Computed values

At the r2SCAN+rVV10 level, Cs2NaLaBr6 (I4/m) shows a ΔH_f of -2.1 eV/atom.
According to r2SCAN, Na2Li3Hg2Bi5 (I4mm) has a ΔH_f of -0.3 eV/atom.
According to r2SCAN, W3Mn3C (P4/mmm) has a ΔH_f of 0.1 eV/atom.
According to r2SCAN, Nb4CoBe (C2) has a ΔH_f of -0.1 eV/atom.